Simulation summary

At the r2SCAN+D3(BJ) level, ScBr3 (R-3, rhombohedral) shows a formation energy of -2.18 eV per atom. In the lab, it shows a formation enthalpy of -743.1 kJ/mol, or -1.925 eV/atom (298 K).
According to DFT-PBEsol, PbPdPt2O6 (Cmmm, orthorhombic) has a bulk modulus of 195 GPa.